| Crystal | Symmetry | Case | Functional | Remark | Result |
|---|---|---|---|---|---|
| CsCl-type CoAl(110) | - | 5.9 Å thick film | DFT (LDA) | - | work function 5.08 eV |
| Ba2PdO3 | Immm | - | MS2 | - | density of states within about 0.4 eV of the Fermi level 0.034 states/eV per atom |
| trigonal ordered Ga0.75Al0.25N | P3m1 | oxygen incorporated on the nitrogen sublattice (site 3 of 4), 1 of 16 replaced | DFT-PBEsol | doubtful | substitution energy -0.56 eV |
| CuPt-ordered In0.5Ga0.5As | - | silicon incorporated on the gallium sublattice, 1 of 7 replaced | PET-OMAD-S (machine-learned potential) | - | substitution energy 0.84 eV |